* (123)-oriented orthorhombic Tl2Fe3S4 surface (Ibam), terminated by 2 Fe over Fe, from the bulk band edges: HSE06 surface electron affinity 3.27 eV